{"formula": "InGaZnO4 quenched into the amorphous state at 270 K ps⁻¹", "case": "In atom (bonded to 6 O at 2.06 to 2.52 Å), sample 8, generated by quenching, no defect introduced", "xc": "r2SCAN with semicore states", "remark": "such values missed their lab check, which had only other elements; a learned potential made the glass", "C_Q (e²qQ/h) of ¹¹⁵In [MHz]": 242}